Calculated properties

DFT (r2SCAN) run on orthorhombic Mg3Zn2O5 (Immm) finished: ΔHf = -2.4 eV per atom
DFT (r2SCAN) run on monoclinic HfSi2N4 (P21/c) finished: ΔHf = -1.4 eV per atom
DFT (r2SCAN) run on orthorhombic CaScVO4 (Pnma) finished: ΔHf = -3.3 eV per atom
r2SCAN+rVV10 run on monoclinic Nb2Co3As6 (C2/m) finished: ΔHf = -0.3 eV per atom
DFT (r2SCAN) run on monoclinic RuSi2O6 (C2) finished: ΔHf = -2.1 eV per atom
DFT (r2SCAN) run on rhombohedral Li4OF2 (R-3m) finished: ΔHf = -2.6 eV per atom
hybrid DFT (HSE06) run on trigonal K8Sr2Re3O12(AsO4)3 (P3) finished: ΔHf = -1.9 eV per atom
DFT (r2SCAN) run on tetragonal BaNi2Cu2Au2ZnSn2 (I4/mmm) finished: ΔHf = -0.3 eV per atom
DFT (r2SCAN) run on trigonal CoPd2Te2 (P321) finished: ΔHf = -0.2 eV per atom
DFT (r2SCAN) run on orthorhombic Sc2WN4 (Pmma) finished: ΔHf = -1.4 eV per atom
DFT (r2SCAN) run on Li11RhGa4 (P-43m) finished: ΔHf = -0.3 eV per atom
DFT (r2SCAN) run on tetragonal Os2Si3 (osmium sesquisilicide) (P-4c2) finished: ΔHf = -0.4 eV per atom [experiment: Os2Si3 (Pbcn): formation enthalpy = -49.5 kcal/mol, or -0.429 eV/atom (298 K)]
r2SCAN+rVV10 run on trigonal Ag3Sn5Bi2 (P3m1) finished: ΔHf = 0.0 eV per atom
DFT (r2SCAN) run on ScGeO2(BO3) (P21/c) finished: ΔHf = -2.7 eV per atom
r2SCANh run on trigonal SrGa2O3Cl2 (P-3) finished: ΔHf = -2.3 eV per atom
r2SCAN+rVV10 run on trigonal AlC (P3m1) finished: ΔHf = 0.0 eV per atom
r2SCAN+rVV10 run on trigonal Al2ZrS5 (P3m1) finished: ΔHf = -1.4 eV per atom
r2SCAN+rVV10 run on trigonal Mg2Ga2S5 (P-3m1) finished: ΔHf = -1.2 eV per atom
DFT (r2SCAN) run on orthorhombic SrLa3SbSe4 (Pnma) finished: ΔHf = -2.1 eV per atom
DFT (r2SCAN) run on Sc2InN2 (P63/mmc) finished: ΔHf = -1.4 eV per atom
DFT (r2SCAN) run on monoclinic CaVO3F (P21/m) finished: ΔHf = -3.1 eV per atom
DFT (r2SCAN) run on orthorhombic Ca3RhBi3 (Cmcm) finished: ΔHf = -0.8 eV per atom
r2SCAN+rVV10 run on triclinic Sb8Se3S9 (P-1) finished: ΔHf = -0.3 eV per atom
r2SCAN+rVV10 run on tetragonal NdFeTe3 (P4/nmm) finished: ΔHf = -0.9 eV per atom